Within r2SCAN+rVV10, tetragonal (P42/nmc) HfO2 with La on 9.38% of the cation sites and P on 9.38% of the cation sites (stress-free, one quasi-random Hf26La3P3O64 cell) (remark: the tetragonal cell is distorted, and is tetragonal only on average) is found to have a mean bond length of lanthanum atoms of 2.419 angstrom.